HSE12s run on Ca₂ZnO₃ [Cmc2₁, no. 36] finished: calculated minimum vertical band gap = 4.445 eV
r²SCAN run on ScZrZn₂ [P4/mmm, no. 123], neutral Sc_Zn defect, supercell of 32 atoms finished: largest host-atom relaxation distance = 0.150 angstrom
PBEsol+SOC run on A15 V₃Pd [Pm3̄n, no. 223], Ca_V defect, with 16.7% calcium finished: mean density of states in a window of roughly ±0.4 eV centred on E_F = 1.218 states/eV per atom, cell spin magnetic moment = 0.966 Bohr magnetons, maximum atom-resolved spin moment = 1.262 Bohr magnetons, max. abs. orbital moment on a single atom = 0.014 Bohr magnetons
HISS run on CaGeO3 perovskite [Pnma], Sr substituting for Ca, 1 in 8 finished: calculated largest energy gap near the Fermi level = 4.854 eV, calculated ε(lowest unoccupied) − ε(highest occupied) = 4.854 eV
HSE run on La₄In₂O [I4/mmm, no. 139] finished: calculated band-gap energy = 0.00 eV
r²SCAN run on Nb₂WMo₈(001) surface [C2/m, no. 12], film thickness 13.6 Å finished: average distance from each atom to its closest neighbor = 2.657 angstrom, height difference between the highest and lowest nuclei in the film = 12.60 angstrom, smallest interatomic separation = 2.504 angstrom
GGA-PBEsol run on Sc₂TiZn₆(101̄0) surface [P6/mmm, no. 191], film thickness 19.2 Å finished: workfunction = 4.21 eV
r²SCAN run on CoFe(110) surface [Pm3̄m, no. 221], film thickness 4.0 Å finished: net spin moment = 2.38 Bohr magnetons per atom
r²SCAN run on LaCoC(010) surface [P2₁/c, no. 14], film thickness 9.4 Å finished: mean density of states in a window of roughly ±0.2 eV centred on E_F = 0.419 states/eV per atom
r²SCAN run on L12 Ni₃Ge finished: unit cell dimension a = 3.534 angstrom, mass density = 9.355 g/cm3, average distance from each atom to its closest neighbor = 2.499 angstrom, mean bond length at the Ge site for 12-fold coordination = 2.499 angstrom; vs observed: a = 3.56 Å (L1_2)
HSE06+D3(BJ) run on HfTi₂Se₆ [P3̄1c, no. 163] (remark: doubtful: it includes the strain energy of another functional's geometry) finished: enthalpy of formation = -1.34 eV atom⁻¹
r²SCAN run on USn3 [Pm-3m], (111) surface, 10.5 Å film (remark: not the ground state; doubtful: it includes the strain energy of another functional's geometry) finished: surface energy σ = 0.44 J/m2
r2SCAN+SOC run on Au [Im-3m], Sc substituting for Au, 1 in 32 (remark: doubtful) finished: substitutional energy = -2.57 eV
SevenNet-l3i5 (machine-learned potential) run on Ba₂PbZr₃O₉ [C2, no. 5] finished: enthalpy of formation = -2.96 eV atom⁻¹
MACE-MPA-0 (machine-learned potential) run on Y2NiAl8 [P4/mmm], neutral Al interstitial, 33-atom cell, from the pure elements finished: formation energy = 0.76 eV
r2SCAN+D3(BJ) run on VPt₃S₂Se₆, Bi_S defect (next to 3 Pt) in a sheet, 1 out of 6 finished: cell spin magnetic moment = 2.063 Bohr magnetons, maximum atom-resolved spin moment = 1.205 Bohr magnetons
DFT-LDA run on Pd₃In(0001) surface [P6₃/mmc, no. 194], film thickness 15.9 Å (remark: doubtful) finished: workfunction = 5.14 eV
HSE run on Be2Mg5ZnS8 [C2] finished: mass density = 2.403 g/cm3, average distance from each atom to its closest neighbor = 2.242 angstrom, unit cell dimension a = 7.712 angstrom, lattice constant b = 10.72 angstrom, lattice parameter c = 7.714 angstrom, β (conventional cell) = 90.00 °
HSE run on AgGeAsO₅ [C2/c, no. 15], neutral As_Ge defect, supercell of 32 atoms (remark: doubtful) finished: calculated largest energy gap near the Fermi level = 1.387 eV
HSE run on VB₃(112̄0) surface [R3̄m, no. 166], film thickness 7.3 Å finished: calculated band-gap energy = 0.00 eV
GGA-PBEsol run on SrFe₂P₂(101) surface [I4/mmm, no. 139], film thickness 3.6 Å finished: workfunction = 4.48 eV
r²SCAN run on bixbyite Y₂O₃, Na_Y defect (site 1 of 2), 1 out of 16 finished: cell spin magnetic moment = 2 Bohr magnetons, maximum atom-resolved spin moment = 0.170 Bohr magnetons
r²SCAN run on BaSrW₂O₈(100) surface [I4̄m2, no. 119], film thickness 11.8 Å finished: surface energy σ = 0.32 J/m2
GGA-PBEsol run on Pb₃SnSe₂Te₂ [Cm, no. 8] finished: B_0 = 47 GPa